Computed values

Formula & Symmetry & Functional & Result \\
\hline
Cs2MgSn3O8 & R-3m & DFT-r2SCAN & formation energy -2.01 eV per atom \\
LiMnCrSe$_2$ & P$\bar{4}$m2 & DFT-r2SCAN & volume 21.4 Å³ per atom \\
CaBiWO$_4$(AsO$_4$) & I$\bar{4}$ & DFT-HSE06 & formation energy -1.97 eV per atom \\
Ba$_2$RhIr$_2$B$_2$ & C2/m & DFT-r2SCAN & formation energy -0.36 eV per atom \\
RbSnI$_3$ & Cmcm & DFT-r2SCAN & theoretical band gap 2.00 eV \\
ZnMn$_2$F$_6$ & Pbcn & DFT-r2SCAN & formation energy -2.79 eV per atom \\
U3Co2Si7 & Cmmm & DFT-r2SCAN & largest atomic moment 2.16 μB; magnetisation 0.00 T; size of the spin polarisation at Fermi level 0.0 %; lead of parallel spins over the best other order -47 meV per magnetic atom \\
BeCN$_2$ & I$\bar{4}$m2 & DFT-r2SCAN & density 2.15 g/cm³; energy above competing phases 57 meV/atom; cohesive energy 5.79 eV/atom \\
Cs$_2$PtAs$_2$ & Pnma & DFT-r2SCAN & formation energy -0.66 eV per atom \\
BiIrSe$_2$S & Pnma & r2SCAN+rVV10 & density 8.98 g/cm³; energy above competing phases 35 meV/atom; cohesive energy 4.15 eV/atom \\
Co$_3$MnN$_4$ & I$\bar{4}$2m & DFT-r2SCAN & density 6.03 g/cm³; cohesive energy 4.62 eV/atom; states at Fermi level 0.307 per eV per atom \\
Mn$_2$O(PO$_4$) & C2/c & r2SCAN+U & density 4.03 g/cm³ \\
Na$_2$SnTaN$_3$ & P6$_3$mc & DFT-r2SCAN & formation energy -0.68 eV per atom \\
CuIrTe$_2$ & P3m1 & r2SCAN+D4 & mass that the first step takes up as O2 3.1 % \\
V$_4$Ni$_5$Sb$_5$ & I$\bar{4}$ & r2SCAN+rVV10 & density 7.51 g/cm³; energy above competing phases 40 meV/atom; cohesive energy 4.40 eV/atom; states at Fermi level 0.62 per eV per atom \\
CsK$_2$As & Fm$\bar{3}$m & r2SCAN+rVV10 & bulk modulus 18 GPa \\